First-principles data

At the PBE level, Fe2CoNi (Cmmm) shows an enthalpy of formation of 0.0 eV atom⁻¹.

According to PET-OMAD-S+D3(BJ) (machine-learned potential), HfSSe (P3m1) has an enthalpy of formation of -1.5 eV atom⁻¹.